compound  symmetry  theory  remark  result
CdSiF6  R-3  PET-MAD-S 1.6+D3(BJ) (machine-learned potential)  -  c44 39.71 GPa; ν_H 0.223; longitudinal acoustic velocity (polycrystalline average) 3.826 km/s; transverse elastic wave velocity in the polycrystal 2.284 km/s; Θ_D (elastic) 329.0 K
In2GaPSb2  #119  DFT-PBEsol  -  c44 34.40 GPa; ν_H 0.281; hardness (Vickers, empirical estimate) 4.038 GPa; longitudinal acoustic velocity (polycrystalline average) 4.029 km/s; transverse elastic wave velocity in the polycrystal 2.224 km/s; Θ_D (elastic) 239.1 K
Nb6As5P  #189  MACE-MPA-0 (machine-learned potential)  -  c44 140.0 GPa; ν_H 0.235; longitudinal acoustic velocity (polycrystalline average) 6.272 km/s; transverse elastic wave velocity in the polycrystal 3.692 km/s; Θ_D (elastic) 472.2 K
Zn2Sc3InO8  #166  MACE-MPA-0 (machine-learned potential)  -  c44 55.12 GPa; ν_H 0.312; longitudinal acoustic velocity (polycrystalline average) 6.976 km/s; transverse elastic wave velocity in the polycrystal 3.643 km/s; Θ_D (elastic) 523.0 K
VCu7  #225  DFT-HSE06  -  c44 73.11 GPa; maximum spin magnetic moment on a single atom 2.452 Bohr magnetons; ν_H 0.333; longitudinal acoustic velocity (polycrystalline average) 4.678 km/s; transverse elastic wave velocity in the polycrystal 2.343 km/s; Θ_D (elastic) 336.2 K
YScAgIn  F-43m  DFT-PBEsol  -  c44 40.94 GPa; direction-averaged ω_p 2.772 eV; ρ_0λ averaged over transport directions 19.45 10⁻¹⁶ Ω m²; ν_H 0.327; longitudinal acoustic velocity (polycrystalline average) 4.216 km/s; transverse elastic wave velocity in the polycrystal 2.139 km/s
MoAl3Cu2  #123  EAM (force field)  doubtful: it relaxed to a cell whose proportions differ from the given one's by over 8%  c44 48.03 GPa; ν_H 0.358; longitudinal acoustic velocity (polycrystalline average) 5.277 km/s; transverse elastic wave velocity in the polycrystal 2.480 km/s; Θ_D (elastic) 332.9 K
SiSb2Te4  R-3m  rev-vdW-DF2  -  c44 33.57 GPa; ν_H 0.212